{"formula": "La4NbN5", "sg": "No. 79", "xc": "r2SCAN meta-GGA", "mean La Bader volume [Å³]": 20.3, "mean Nb Bader volume [Å³]": 12.0, "mean N Bader volume [Å³]": 15.1}